{"compound": "CaMg3AlO4N", "space_group": "R3m", "method": "HSE06", "calculated bandgap [eV]": 4.1}
{"compound": "ThGa3ZnAc7N12", "space_group": "P-1, no. 2", "method": "r²SCAN+rVV10", "G-modulus [GPa]": 63, "modulus of elasticity [GPa]": 162}
{"compound": "AlCu3LiSbO6", "space_group": "C2/c, no. 15", "method": "HSE06", "calculated minimum direct band gap [eV]": 2.52, "calculated Eg^SOC [eV]": 2.50}
{"compound": "Be2BaAs2", "space_group": "I4/mmm, no. 139", "method": "r²SCAN+rVV10", "enthalpy of formation [eV per atom]": -0.8}
{"compound": "Ba5Ge3", "space_group": "P4/ncc, no. 130", "method": "PBEsol", "bulk modulus [GPa]": 26}
{"compound": "GaSeI", "space_group": "R3m", "method": "HSE06", "calculated minimum direct band gap [eV]": 0.90}
{"compound": "Ni3W3C", "space_group": "Fd-3m, no. 227", "system": "(1 1 0) surface, NM calculation", "method": "r²SCAN", "γ_surf [J m⁻²]": 2.9}
{"compound": "Hg2Ag3Sc", "space_group": "P21/m, no. 11", "system": "(0 1 0) surface", "method": "r²SCAN", "γ_surf [J m⁻²]": 0.9}